Computed values

According to GGA-PBE, TiNbN2 (R-3m, #166) has an average volume per atom of 10.2 Å3/atom.